Simulation summary

Formula & Symmetry & System & Functional & γ$_{surf}$ [J m⁻²] \\
\hline
Ca$_{3}$La$_{8}$N$_{9}$H$_{2}$ & #12 & (312) surface plane & r2SCAN+rVV10 & 0.85 \\
Heusler Fe$_{2}$TiSi & - & (311) surface plane, spin-restricted & r²SCAN & 3.68 \\
ZrIr$_{5}$Al$_{2}$ & #123 & (113) surface plane & r²SCAN & 2.67 \\
CaAuBi & F-43m & (110) surface & r2SCAN+rVV10 & 0.86 \\